formula; symmetry; case; method; remark; result
the reaction hfac* + HCOOH* → Hhfac* + HCOO* on Rh(100); -; Hhfac: hexafluoroacetylacetone (enol), hfac: hexafluoroacetylacetonate; harmonic transition-state theory on r²SCAN+rVV10//rev-vdW-DF2; the same calculation in rev-vdW-DF2 missed its lab check on barriers; lg(k_rev/s⁻¹) at 300 °C, site-normalised, unit coverages 7.7
gaseous TaCl5(NHMe2); -; name: pentachloro(dimethylamine)tantalum; binary-encounter-Bethe (BEB) theory on G0W0 levels//ωB97X-D3(BJ); not checked against measurements; "Maxwellian-averaged ionization rate coefficient at an electron temperature of 2 eV 5.8e-16 m³/s; Maxwellian-averaged ionization rate coefficient at an electron temperature of 3 eV 5.6e-15 m³/s; Maxwellian-averaged ionization rate coefficient at an electron temperature of 5 eV 4e-14 m³/s; Maxwellian-averaged ionization rate coefficient at an electron temperature of 10 eV 2.1e-13 m³/s"
tetragonal SrTiO3; I4/mcm; Ni on Ti's site, charge -1, spin 1/2, about C1 symmetry, nucleus: Ti with 6 O at 1.89 to 2.04 Å, 3.89 Å from the atom with the most spin; HSE06; "hardly checked against measurements for such a metal; some of the distortion may be the host's own"; "smallest-magnitude principal value of the ⁴⁷Ti hyperfine tensor -0.31 MHz; ⁴⁷Ti principal hyperfine coupling constant (intermediate in magnitude) -0.78 MHz; principal titanium-47 hyperfine parameter of greatest magnitude -0.79 MHz; core correction A_1c to the isotropic ⁴⁷Ti HFCC 0.15 MHz"
reaction Mo(PhEt)2* + O* → Mo(cyclo[C(CHCH3)CHCHCHCHCH])(PhEt)* + OH* on Mo(111); -; PhEt: ethylbenzene; harmonic transition-state theory on r²SCAN+rVV10//rev-vdW-DF2; "the same calculation in rev-vdW-DF2 missed its lab check on barriers; an adsorbate's ring lies on the surface, and has nearly left its metal"; "log10 of the forward rate constant in s⁻¹ at 200 °C, per site at unit coverages 6.5; log10 of the forward rate constant in s⁻¹ at 300 °C, per site at unit coverages 7.5; log10 of the forward rate constant in s⁻¹ at 400 °C, per site at unit coverages 8.1"